DFT results

We ran harmonic transition-state theory on rev-vdW-DF2 on F atom transfer from adsorbed RuF2 to the Al-terminated RuAl(100) surface, leaving RuF* (remark: this method missed its lab check on barriers; the barrier may be too low, as DFT didn't follow the whole path; an earlier saddle may be higher) and found that its 200 °C forward rate constant, log10(k/s⁻¹) is 11.2, its 300 °C forward rate constant, log10(k/s⁻¹) is 11.6, its 400 °C forward rate constant, log10(k/s⁻¹) is 11.8 and its log10 k_b (s⁻¹ per site, unit coverages) at 300 °C is 7.1.
We ran r2SCAN molecular dynamics on the recoil ejection of Al from the surface of clean (100)-oriented aluminum surface (outermost aluminum atom, bonded to 8 Al neighbors in the surface, launched outward along the normal with 4.473 eV, 1.27 nm² surface cell at 0 K, one trajectory) and found that its restoring force on the aluminum atom at t = 83.69 fs is 0.86 eV/Å and its restoring force on the aluminum atom at t = 105.64 fs is 0.59 eV/Å.
We ran r2SCAN+rVV10 on the reaction O-H* + MoO2Cl2 → O-MoO2Cl* + HCl (first ligand exchange) on AlN(10-10) surface with every top-layer Al capped by one OH and every top-layer N capped by one H (periodic surface cell, 0.93 nm²) and found that its interatomic distance of the newly created Mo-O bond in the reaction product is 1.84 Å.
When the Ruddlesden-Popper form of Sr4Ti3O10 ((001) film at +2% biaxial strain, space group Aea2) is calculated with r2SCAN+rVV10 (remark: not checked against measurements), the O contribution to the valence band maximum is 0.98, the fractional contribution of titanium to the conduction band edge is 0.90 and the fractional contribution of oxygen to the conduction band edge is 0.06.